Computed values

Cu5NiAl6Se12 (Pmm2) by DFT (r2SCAN) → B_0 73 GPa
CrRu2Ir (Cmcm) by DFT (r2SCAN) → E_form -0.10 eV/atom